r2SCAN+D3(BJ)-ATM run on Hf3Zr7Ga3Sb3 [P-62m], neutral Hf-on-Zr antisite (15-fold site), 32-atom cell finished: density of states within about 0.4 eV of the Fermi level = 0.543 states/eV per atom
r2SCAN+rVV10 run on MnFeAs [F-43m], Mo(Mn), substitution level 1/8 (remark: doubtful) finished: density of states within about 0.4 eV of the Fermi level = 0.543 states/eV per atom, spin polarisation near the Fermi level = 88.32 %, net spin moment of the cell = 15 μB, largest spin moment on one atom = 3.488 μB
HSE06 run on Co5NiAg2 [Cm], Au(Ag) (next to 2 Ag and 11 Co), substitution level 1/6 (remark: doubtful: the cells may be in different spin or electronic states, so their differences needn't come from the stated change) finished: density of states within about 0.4 eV of the Fermi level = 0.256 states/eV per atom, spin polarisation near the Fermi level = -20.92 %, net spin moment of the cell = 31.89 μB, largest spin moment on one atom = 2.154 μB
r2SCAN+rVV10 run on tetragonal iron hemiboride, Ag(Fe), substitution level 1/16 finished: density of states within about 0.4 eV of the Fermi level = 0.424 states/eV per atom, spin polarisation near the Fermi level = -42.25 %, net spin moment of the cell = 34.88 μB, largest spin moment on one atom = 2.626 μB
HSE06 run on Fe7Co5PdNi [P4mm] (remark: doubtful: the cell isn't fully relaxed) finished: density of states within about 0.4 eV of the Fermi level = 0.308 states/eV per atom, spin polarisation near the Fermi level = -25.95 %, largest spin moment on one atom = 3.495 μB
PBEsol run on Sn3Ge7Si2 [C2] finished: density of states within about 0.4 eV of the Fermi level = 0.091 states/eV per atom
r²SCAN run on Hf3InN [Cmcm], Si(In), substitution level 1/6 finished: density of states within about 0.4 eV of the Fermi level = 0.449 states/eV per atom
SG4 run on La2Ag2Al3 [C2/m], Ni(Al) (5-fold site), substitution level 1/12 finished: density of states within about 0.4 eV of the Fermi level = 0.653 states/eV per atom